DFT results

[LAK] PbSnSeTe (P4/nmm, tetragonal), (100) surface, 8.8 Å film: VBM depth below vacuum = 4.41 eV
[DFT-PBEsol] Zn₄CdSe₅ (R3m, rhombohedral), (112̄0) surface, 8.1 Å film: VBM depth below vacuum = 5.71 eV
[DFT-PBEsol] GaAl3P3As (R3m), (11-20) surface, 3.9 Å film: VBM depth below vacuum = 5.85 eV
[DFT-r2SCAN] boron nitride (BN) (P6̄m2, hexagonal), 2D slab, 2 layers (remark: doubtful): VBM depth below vacuum = 6.09 eV